Calculated properties

Si(110) slab with H atoms on the remaining surface sites, band of the Si-O stretch of OH bonded to Si (mixed with the bend of OH bonded to Si; motion of the slab's own bonds; one mode per cell) at the reacting site after the step H2O(g) → OH* + H* (at two bonded surface atoms (bare Si and bare Si)), 1.3 nm² cell by GGA-PBEsol (remark: not checked against measurements; the product may have lower forms; rough, from few k-points) -> integrated IR absorption intensity per cell, summed over both in-plane polarisations 66 km/mol
amorphous SiO2 with 4.1 OH per nm², band of the bend of OH bonded to Si (the highest in wavenumber of 3 such; one mode per cell) at the reacting site before the step O-H* + SiH3(NiPr2) → O-SiH3* + HNiPr2, 1.5 nm² cell by GGA-PBEsol (remark: not checked against measurements; one small patch, and a learned potential made the glass; rough, from few k-points) -> integrated IR absorption intensity per cell, summed over both in-plane polarisations 210 km/mol